Computed values

According to r2SCAN meta-GGA, ZrVP [Pnma] has an interband ε2 at 3 eV of 17 and an interband ε2 at 5 eV of 11.